DFT results

When SiHMe3 adsorbed on bare bixbyite Y2O3(111) (coverage 0.52 per nm², intact) is calculated with r²SCAN+rVV10 (remark: at best metastable, as a reacted form is lower in r2SCAN+rVV10), the net atoms-in-molecules (Bader) charge on the adsorbate is -0.03 e and the vacuum-level change caused by the adsorbate is -0.37 eV.
We ran rev-vdW-DF2 on CCHCHCHCHC/Pt(111) and found that its net QTAIM charge on the adsorbate is -0.21 e, its ΔΦ upon adsorption (1 adsorbate per 1.29 nm²) is -0.87 eV and its highest harmonic wavenumber of the adsorbate is 3074 cm^-1.
When Cl(ads) on NbSi2(10-12) (Si termination, Br precoverage 6.5 nm⁻²) (1.53 nm² cell) is calculated with rev-vdW-DF2 (remark: the surface itself rearranges), the net QTAIM charge on the adsorbate is -0.72 e, the adsorption-induced work function change is 0.16 eV and the highest harmonic wavenumber of the adsorbate is 297 cm^-1.
We ran rev-vdW-DF2 on atomic H adsorbed on δ-Ni2Si(100) (indexed with b < a < c, Ni termination) pre-dosed to 11.5 Si per nm² (1.05 nm² cell) (remark: the surface itself rearranges; the layer rearranges into a higher form than its reference, and a lower one may exist) and found that its net QTAIM charge on the adsorbate is -0.63 e, its adsorption-induced work function change is 0.02 eV and its highest harmonic wavenumber of the adsorbate is 2052 cm^-1.